formula & system & theory & remark & result \\
\hline
Si-terminated fluorite CoSi2(100) under a thin melt-quenched Al2O3 layer & layer of 49 atoms per nm², mean of 2 samples, 113 Å² surface cell & r2SCAN & a learned potential made the layer; the bare face reconstructs in this cell & mean length of the Si–Al bonds joining the added atoms to the substrate 2.56 angstrom; mean length of the Si–O bonds joining the added atoms to the substrate 1.67 angstrom \\
C54 TiSi2(001) with one adsorbed Al atom per cell & 157 Å² surface cell, with a the shortest axis and c the longest & r2SCAN & the bare face reconstructs in this cell & mean length of the Si–Al bonds joining the added atoms to the substrate 2.43 angstrom; mean length of the Ti–Al bonds joining the added atoms to the substrate 3.03 angstrom \\